Computed values

Compound & Symmetry & System & Functional & Result \\
\hline
ScZr$_3$Sn$_2$ & P-4m2, tetragonal & - & HSE06 & DOS near E$_F$ (about ±0.4 eV) 0.639 states/eV per atom \\
MnPdP (100) & P4/nmm, tetragonal & 5.4 Å thin film & r2SCAN & surface energy σ 1.17 J/m2 \\
WMo2CrN4 & P3m1 & - & PBEsol+DMFT & largest long-lived d-shell local moment in the paramagnetic state 0.707 μB; max. d-shell μ$_{inst}$ 2.033 μB \\
TiGeO$_4$ & I4$_1$md, tetragonal & boron incorporated on the germanium sublattice, 1 out of 8 & r2SCAN & theoretical maximum gap around the Fermi energy 2.028 eV; theoretical HOMO-LUMO gap 0.000 eV \\